First-principles data

With LAK on r2SCAN geometries, we obtain for an O atom (bonded to 2 In and 1 Ga; 2.60 Å from the defect) at an O vacancy holding one H (charge -1; as H on metal; the missing O was bonded to 2 In and 2 Ga; nearest metals In at 1.9 Å, Ga at 1.9 Å, Ga at 2.1 Å, In at 2.6 Å and Ga at 3.5 Å) in In-Ga-O in the amorphous phase (In:Ga at. ratio 2:1) (remark: such values missed their lab check; a learned potential made the glass; metals trap two of the electrons, and in HSE06 such forms are almost never as stable as charge +1) a ¹⁷O QCC (C_Q) of 4.60 MHz. With r2SCAN on HSE06 geometries, we obtain for a pair made of N substituting for O and a vacancy on the O sublattice in zircon-type ZrSiO4 (charge +2, spin 1/2, about Cs symmetry, nucleus: N with 1 Si at 1.77 Å and 2 Zr at 2.23 to 2.28 Å, part of the defect and with the most spin) (remark: in a test radical the isotropic part was over 25% off the all-electron value) an isotropic part of the nitrogen-14 hyperfine tensor of 50.8 MHz and a nitrogen-14 anisotropic hyperfine parameter (A∥ − a)/2 of 39.2 MHz. Calculations on an In atom (bonded to 4 O; to 5 O without the defect; 2.67 Å from the defect) at an O vacancy holding one H (charge -1; as H on metal; the missing O was bonded to 3 In and 1 Zn; nearest metals In at 2.0 Å, In at 2.0 Å, Zn at 2.3 Å, In at 2.7 Å and Zn at 3.2 Å) in a-InGaZnO (In:Ga:Zn = 4:2:3) with HSE06 on r2SCAN geometries (remark: such values missed their lab check, which had only other elements; a learned potential made the glass; it may ionize in a larger cell; metals trap two of the electrons, and in HSE06 such forms are almost never as stable as charge +1; the sign means little, as η is near 1) yield a ¹¹⁵In quadrupole coupling C_Q (eQV_zz/h) of -114 MHz. Calculations on NbN (Fm-3m) (in tension along [211], other stresses relaxed) with DFT-r2SCAN (remark: in r2SCAN the structure is unstable, or nearly so, even before it's strained) yield a deformation energy ΔE at 27.5% strain in tension of 383.3 meV per atom. Calculations on the reaction Ta((CH3)3CN)(N(CH3)2)N* → Ta((CH3)3CN)N* + N(CH3)2* on N-terminated ε-TaN(10-11) with harmonic transition-state theory on RPBE//rev-vdW-DF2 yield a log10 of the forward rate constant in s⁻¹ at 200 °C of 3.2, a log10 of the forward rate constant in s⁻¹ at 300 °C of 4.8, a log10 of the forward rate constant in s⁻¹ at 400 °C of 6.0 and a log10 of the site-normalized backward rate constant in s⁻¹ at unit coverages, 300 °C of 5.0. With HSE06 ΔSCF on r2SCAN+rVV10 geometries, we obtain for a Ga atom (in C2H6Ga; bonded to 2 C, and to C of the surface) of reacted GaMe3 (split into C2H6Ga (on C) and CH3 (on Si)) on unterminated 4H-SiC(11-20) surface (coverage 0.93 per nm²) (remark: not checked against measurements; other products may be lower) a Ga 2p3/2 binding energy shift relative to Ga bonded to 3 C in gas-phase trimethylgallium of -0.47 eV. With r2SCAN+rVV10//rev-vdW-DF2, we obtain for the reaction SiH3Cl* → SiH3* + Cl* on Si-terminated tetragonal MoSi2(112) precovered with 1.8 C6H6 per nm² (1.65 nm² cell) (remark: not checked against measurements; an adsorbed state may be short-lived) a reaction energy with each species adsorbed separately of -0.86 eV. With r2SCAN+rVV10, we obtain for the band of the bend of CH bonded to two C and Ru (mixed with the C-C stretch of CH bonded to two C and Ru; the 2nd highest in wavenumber of 5 such; 2 modes per cell) at the reacting site after the step O-H* + Ru(EtCp)2 → O-Ru(EtCp)* + EtCpH on hydroxylated α-Al2O3(0001), with 15.3 bridging OH per nm² (1.4 nm² cell) (remark: not checked against measurements; the product may have lower forms) an out-of-plane IR intensity per cell of 2.8 km/mol. With DD-PBE0 on HSE06 geometries, we obtain for Zr on Hf's site next to Zr on Hf's site in HfO2 (Pca21) (charge -1, spin 1/2, about C1 symmetry, nucleus: O with 1 Hf at 2.03 Å and 2 Zr at 2.08 to 2.12 Å, 2.12 Å from the atom with the most spin) (remark: the electron may be partly the host's own) a Fermi contact hyperfine coupling a_iso of ¹⁷O of 4.31 MHz, a uniaxial hyperfine constant b of the oxygen-17 nucleus (A∥ = a + 2b) of -1.60 MHz, a nuclear quadrupole coupling constant of ¹⁷O of 1.36 MHz and a net spin within the atom's Voronoi cell of 0.034 electrons. Calculations on Cr substituting for B in c-BN (charge -2, spin 5/2, about Td symmetry, nucleus: N with 4 B at 1.55 to 1.59 Å, 3.0 Å from the atom with the most spin, mean of 12 alike) with r2SCAN on HSE06 geometries (remark: in a test radical the isotropic part was over 25% off the all-electron value) yield an isotropic part of the nitrogen-14 hyperfine tensor of 1.76 MHz and a nitrogen-14 anisotropic hyperfine parameter (A∥ − a)/2 of 0.21 MHz. Calculations on an In atom (neighbours O at 2.08, 2.11, 2.24, 2.26, 2.27 and 2.29 Å; nearest metal In at 3.07 Å; 2.6 Å from the defect) at interstitial H (charge +1; as a hydroxyl; nearest metals In at 2.4 Å, Zn at 2.5 Å, In at 2.6 Å, In at 2.7 Å and In at 3.0 Å) in a-InGaZnO (In:Ga:Zn = 5:1:6) with HSE06 on r2SCAN geometries (remark: such values missed their lab check, which had only other elements; a learned potential made the glass) yield a ¹¹⁵In quadrupole coupling C_Q (eQV_zz/h) of -256 MHz and an asymmetry parameter η of the electric field gradient tensor of 0.24. With rev-vdW-DF2//r2SCAN+rVV10, we obtain for the ligand transfer O* + COCl2 → O-COCl* + Cl*, which hands Cl to a top Sn atom (originally bonded to 5 O) on (110)-oriented rutile SnO2 with a bare surface (1.29 nm² cell) (remark: not checked against measurements; sensitive to the slab's thickness) an activation energy from the initial state of 0.18 eV, a transition state energy with respect to the separated reactants of -0.63 eV and an activation barrier in the reverse direction of 1.81 eV. Calculations on a pair made of Mo substituting for In and F in an interstitial position in bixbyite In2O3 (Ia-3, cubic) (in its lowest form at each charge) with DFT-r2SCAN (remark: the supercell may bias an open shell's anisotropy; not checked against measurements) yield a lowest (most negative or least positive) strain derivative of the formation energy among defect orientations, (001) biaxial tension, q = 0 of -19 meV/%, a largest (most positive or least negative) strain derivative of the formation energy among defect orientations, (001) biaxial tension, q = 0 of -5 meV/%, a lowest slope of formation energy vs. tensile strain among defect orientations, uniaxial stress along [110], charge 0 of -22 meV/% and a rate of change of the formation energy with uniaxial-stress tensile strain along [110], q = 0, highest value over orientations of 12 meV/%. Calculations on the reaction N-AlCl2* + NH2 → N-AlCl(NH2)* + Cl (ligand's substitution by a radical; following N-H* + AlCl3 → N-AlCl2* + HCl; the grafted Al is bonded to one N and two NH2 of the surface) on AlN(10-10), with one NH2 on each top Al and one H on each top N (0.93 nm² cell) with r2SCAN+rVV10 yield a final length of the Al-N bond formed in the reaction of 1.85 angstrom. Calculations on a C atom (in C2H8NOSi; bonded to 3 H and N; one of 2 alike) of the adsorbed product of the step O-SiH(NMe2)2* + H2O → O-SiH(NMe2)(OH)* + HNMe2 (earlier: SiH(NMe2)3 binds at O-H and loses NMe2 as HNMe2) on OH-terminated amorphous SiO2 (4.1 OH nm⁻²) (coverage 0.69 per nm²) with PBEsol ΔSCF on r2SCAN+rVV10 geometries (remark: not checked against measurements; one small patch, and a learned potential made the glass; the surface is metastable, as it has a lower form; the product may have lower forms) yield a C 1s binding energy shift with respect to C bound to 3 H and one N in gaseous tris(dimethylamino)silane of 0.14 eV. Calculations on CH4 adsorbed on a bare NiO(100) slab (coverage 0.73 per nm², intact) with r2SCAN+rVV10 (remark: no Hubbard U) yield a minimum nonbonded C(ads)···Ni(surf) distance of 2.78 angstrom and a largest change in d(C–H) from the free to the adsorbed molecule of 0.007 angstrom. With r2SCAN ΔSCF on HSE06 geometries, we obtain for an O atom (bonded to 1 Al at 1.78 Å and 2 Ga at 1.85 to 2.26 Å; 2.3 Å from the defect's centre; 0.2 Å into the amorphous Al2O3 from the interface) at a Ga dangling bond (backed by two As and one O) (charge -1; 0.2 Å into the GaAs from the interface) in a stack of Al2O3 on the Ga-terminated GaAs(001) surface (remark: atoms' shifts narrowly missed their lab check; one small model of the interface; includes a wider rearrangement of the stack) an EB − ⟨EB⟩ for O 1s (average taken inside the amorphous Al2O3 without the defect) of -1.91 eV. With binary-encounter-Bethe (BEB) theory on G0W0 levels//ωB97X-D3(BJ), we obtain for gaseous InH2(NH3) (name: amminedihydridoindium) (remark: this method missed its lab check) a total electron-impact ionization cross section at the peak of 9.28 Å². With optB88-vdW on rev-vdW-DF2 geometries, we obtain for an ordered monolayer of the phosphonic acid C12H24F3O3P (R-PO(OH)2 → RPO3H* + ½ H2, R = 12,12,12-trifluorododecyl) on bare (100) surface of TiN (4.48 molecules per nm², 2 per cell) (remark: this kind of calculation missed its lab check; such changes were mostly too negative; noisy by about 0.05 eV) an overlayer-induced change in work function ΔW of 2.34 eV. With rev-vdW-DF2, we obtain for inward O diffusion at the C54 TiSi2(131) surface with Si/Ti termination (axes a < b < c, the most weakly bound atom of an adsorbed layer of 9.5 O atoms/nm² (7 per cell), with the others left on the surface, from its most stable site on the surface to that up to 2.15 Å deep) (remark: not checked against measurements) an overall ΔE‡ (no ZPE correction) of 1.01 eV, a zero-point energy correction to the barrier of -0.02 eV and a prefactor of the rate constant at 300 °C of 6e+12 s⁻¹. With RPBE//r2SCAN+rVV10, we obtain for initially bare Rh(100), after adsorbing 0.9 H per nm² (1.15 nm² cell) (remark: r2SCAN+rVV10 missed its lab check on level shifts) a work function of 4.96 eV and a change in work function from the unmodified surface of 0.04 eV. Calculations on a surface Ga atom (bonded to 2 O and 2 F, and to Cl of the adsorbate; 1.2 Å below the adsorbate-free surface's top heavy atom) beside reacted HfCl4 (split into Cl3Hf (on F and Ga) and Cl (on Ga)) on fluorinated β-Ga2O3(010), 2.9/nm² terminal F and 8.7/nm² bridging F (coverage 0.73 per nm²) with PBEsol ΔSCF on r2SCAN+rVV10 geometries (remark: its lab check passed, but had no case like this; the surface is metastable, as it has a lower form; its calibration, in a metal, may not carry over; other products may be lower) yield a Ga 2p3/2 core ionization energy (relative to the vacuum level of the surface with no adsorbate, calibrated using one experimental peak) of 1124.82 eV. With HSE06-D3(BJ)//r2SCAN+rVV10 with a CCSD(T) cluster correction, we obtain for the reaction O-H* + SiH3(NiPr2) → O-SiH3* + HNiPr2 (first ligand exchange) on Si(111), with one OH on each top Si atom (1.15 nm² cell) (remark: not checked against measurements) a reactant adsorption energy (negative if bound) of -0.57 eV, a ΔE from infinitely separated reactants to infinitely separated products of -0.84 eV, a pre-desorption reaction energy E_rxn (vs. separated reactants) of -1.17 eV and a volatile by-product desorption energy of 0.33 eV. With HISS, we obtain for an As DB (AsGaIn back-bonded) near Al2O3/In0.5Ga0.5As(001) with As termination (1.3 Å into the In0.5Ga0.5As from interface 1, the upper As-terminated (001) face of In0.5Ga0.5As against Al2O3, total charge 0, reaction: among the atoms of As-H + HCl, a step that breaks As-H and As-H and forms H-H) (remark: one path at one site in one model; a lower spin state wasn't relaxed; not checked against measurements) an initial-state energy relative to the isolated neutral passivated site and gas-phase HCl of -0.83 eV and a FS energy vs. lone neutral passivated center and HCl(g) of 0.23 eV. With PBEsol on HSE06 geometries, we obtain for Rh on Zr's site in monoclinic ZrO2 (P21/c) (charge -2, spin 1/2, about C1 symmetry, nucleus: O with 2 Zr at 2.00 to 2.11 Å and 1 Rh at 2.15 Å, 2.15 Å from the atom with the most spin) (remark: this charge is never the stable one) a Fermi contact hyperfine coupling a_iso of ¹⁷O of -26.7 MHz, a uniaxial hyperfine constant b of the oxygen-17 nucleus (A∥ = a + 2b) of -3.37 MHz, a nuclear quadrupole coupling constant of ¹⁷O of -3.29 MHz and a net spin within the atom's Voronoi cell of 0.024 electrons. With rev-vdW-DF2, we obtain for an ordered monolayer of the thiol C12H10S (R-SH → RS* + ½ H2, R = biphenyl-4-yl) on Ni(111) (clean surface) (3.85 molecules per nm², 2 per cell) (remark: this kind of calculation missed its lab check; such tilts were far too large) a mean chain tilt from the substrate normal of 37 °. With LAK on r2SCAN geometries, we obtain for an O atom (bonded to 4 Zn; to 3 Zn without the defect; 3.65 Å from the defect) at interstitial H (charge +1; as a hydroxyl; nearest metals Zn at 2.3 Å, Zn at 2.5 Å, In at 2.8 Å, In at 2.8 Å and In at 3.0 Å) in In-Zn-O in the amorphous phase (In:Zn at. ratio 1:3) (remark: such values missed their lab check; a learned potential made the glass; includes a lasting rearrangement of the glass) a ¹⁷O QCC (C_Q) of 2.15 MHz. Calculations on the reaction O(surface) + F2(g) → 2 F(surface) + 1/2 O2(g) on fluorinated rutile GeO2(110) slab (initially 5.6 terminal F nm⁻² and 5.6 μ-F nm⁻²) with 0.9 O nm⁻² exchanged for 2 F each (1.07 nm² cell) with RPBE//r2SCAN+rVV10 (remark: not checked against measurements; a rebuilt layer, which a real surface needn't reach; sensitive to the slab's thickness) yield an average reaction energy from zero to this coverage of -3.06 eV. With rev-vdW-DF2 + harmonic transition-state theory, we obtain for inward diffusion of O at the Ni-terminated δ-Ni2Si(100) surface (axes b < a < c, 1.9 O atoms/nm², from its most stable site on the surface to that up to 2.15 Å deep) (remark: not checked against measurements) a decadic logarithm of the 200 °C rate coefficient in s⁻¹ of -13.2, a decadic logarithm of the 300 °C rate coefficient in s⁻¹ of -8.6 and a decadic logarithm of the 400 °C rate coefficient in s⁻¹ of -5.4. Calculations on missing O atom near the interface of a GeO2 film on Ge(001) (2.1 Å into the amorphous GeO2 from interface 1, total charge 0, reaction: Ge-Ge + HF → Ge-F + H-Ge) with r2SCAN + harmonic transition-state theory (remark: one path at one site in one model; the reactants have a lower arrangement; only H's modes are counted; no tunnelling; not checked against measurements) yield a kf,H/kf,D at 125 °C of 3.8 and a kf,H/kf,D at 400 °C of 2.3. With BEEF-vdW on rev-vdW-DF2 geometries, we obtain for an ordered monolayer of the carboxylic acid C9H18O2 (R-COOH → RCOO* + ½ H2, R = octyl) on bare Pt(111) (5 molecules per nm², 1 per cell) (remark: this kind of calculation missed its lab check; such changes were mostly too negative) an overlayer-induced change in work function ΔW of -2.02 eV. With LAK on r2SCAN geometries, we obtain for an O atom (bonded to 2 In and 2 Ga; 3.51 Å from the defect) at interstitial H (charge +1; as a hydroxyl; nearest metals Ga at 2.4 Å, Ga at 2.5 Å, Ga at 2.6 Å, In at 2.8 Å and Zn at 2.8 Å) in a-InGaZnO (In:Ga:Zn = 2:3:1) (remark: such values missed their lab check; a learned potential made the glass) a ¹⁷O QCC (C_Q) of 2.01 MHz.